First-principles data

Q: What does DD-PBE0 on HSE06 geometries give for the germanium vacancy in zinc-blende Si0.5Ge0.5 (F-43m, No. 216) (an ordered alloy, charge -3, spin 1/2, about C2v symmetry, nucleus: Ge with 4 Si at 2.40 to 2.43 Å, 6.51 Å from the atom with the most spin, mean of 2 alike) (remark: a lower, rearranged state exists; the state is in doubt; the isotropic part lacks core polarization)?
A: The ⁷³Ge isotropic HF parameter a is -4.13 MHz and the anisotropic ⁷³Ge hyperfine coupling constant b (A∥ = a + 2b) is -0.94 MHz.

Task: estimate the HSE06 result for a single vacancy in Ge (at the measured lattice, charge -3, spin 1/2, about C1 symmetry, nucleus: Ge with 3 Ge at 2.49 to 2.53 Å, with the most spin) (remark: probably depends on the cell's size; sensitive to the k-mesh; the isotropic part lacks core polarization).
Answer: ⁷³Ge isotropic HF parameter a -183 MHz and anisotropic ⁷³Ge hyperfine coupling constant b (A∥ = a + 2b) -7.50 MHz